Computed values

Task: estimate the PET-OMAD-S (machine-learned potential) result for the (100) surface of ordered Hf0.5Ti0.5O2 [C2/m] (10.0 Å thick film).
Answer: specific surface energy 1.25 J/m2

Q: What does r2SCAN+rVV10 give for rock-salt SnTe?
A: The v_L (polycrystal) is 3.713 km/s, the speed of sound (shear waves, polycrystal) is 2.222 km/s and the θ_D from the mean sound velocity is 231.3 K.
In the lab, it shows a longitudinal speed of sound of 3250 m/s, or 3.25 km/s (ultrasonic pulse echo), a transverse speed of sound of 1750 m/s (ultrasonic pulse echo) and a Debye temperature of 140 K (cubic).

Task: estimate the PET-OMAD-S (machine-learned potential) result for Li3InGa [R3m].
Answer: C44 22.36 GPa

Task: estimate the DFT-r2SCAN result for the (110) surface of zinc-blende GaAs [F-43m] (16.3 Å film) (remark: doubtful: it includes the strain energy of another functional's geometry).
Answer: specific surface energy 0.72 J/m2
As measured, it has a surface energy of 0.87 J/m² ((110) face, fracture energy, fracture experiments).

Q: What does PET-OMAD-S (machine-learned potential) give for V_Ta[0] (11-fold site) in Ta5Ge3 [Fmmm] (32-atom host supercell, Ta-rich regime)?
A: The E_f is 2.18 eV.

Task: estimate the PW91 result for Cu_i[0] in NaSbTe2 [R-3m] (supercell of 28 atoms) (remark: doubtful).
Answer: net spin magnetisation per cell 0.005 μ_B and maximum local spin moment 0.000 μ_B

Task: estimate the PET-OMat-S (machine-learned potential) result for ordered W0.5Mo0.5Si2 [Cmme].
Answer: heat of formation -0.41 eV atom⁻¹

Q: What does DFT-PBEsol give for ordered Sn0.5Ge0.5TiO4 [Pmmm] (remark: doubtful: the cell and its end members may not have kept one structure)?
A: The mixing enthalpy with respect to Pmmm GeTiO4 and Pmmm SnTiO4 is 14.72 meV atom⁻¹.

Task: estimate the rev-vdW-DF2 result for an atomically thin sheet of ordered Sb2Se1.5Te1.5 [C2/m] (1-layer).
Answer: heat of formation -0.13 eV atom⁻¹

Task: estimate the MACE-MPA-0 (machine-learned potential) result for ScBi3O4Se2 [Amm2].
Answer: heat of formation -1.54 eV atom⁻¹

Q: What does DFT-PBEsol give for the (100) surface of ordered PbSe0.6Te0.4 [C2/m] (12.7 Å thick film)?
A: The electron affinity (EA) is 3.92 eV.

Q: What does RPBE give for the (100) surface of Au [I4/mmm] (5.1 Å film)?
A: The density of electronic states g(E) within roughly 0.2 eV on either side of the Fermi level is 0.281 states/eV per atom.